| formula | space group | theory | electron effective mass [m_e] | experimental value |
|---|---|---|---|---|
| 1T-SnSe2 | P-3m1 | PBE+D3 | 0.28 | electron mass = 0.4 m_e (single crystal, effective mass, n-type, uncertainty 0.2) |